Computed values

r²SCAN shifted to the HSE06 gap gives Ac1 B1 S3 (space group Pna2_1, No. 33) a RI at 589 nm (along a) of 2.33, a nb(589 nm) of 2.43 and a refractive index at 589 nm for light polarized along c of 2.42.

r²SCAN shifted to the HSE06 gap gives Li4MoO5 (space group P-1) a refractive index at 589 nm for light polarized at 35° to b of 2.10, an index of refraction at 589 nm for light polarized 35° from the c-axis of 2.20 and a n (λ = 589 nm, E at 34° to a) of 2.28.

r²SCAN+rVV10 shifted to the HSE06 gap gives Zn4(C2O4)(PO4)2·2H2O (space group P21/c) a n (λ = 589 nm, E at 8° to a) of 1.65, a nb(589 nm) of 1.66 and a refractive index (589 nm, nearly ⊥ ab plane) of 1.73.

r²SCAN+rVV10 shifted to the HSE06 gap predicts that C8H4N2 (space group Pmn2_1, No. 31) has a RI at 589 nm (along a) of 1.93, a nb(589 nm) of 1.65 and a refractive index at 589 nm for light polarized along c of 2.05.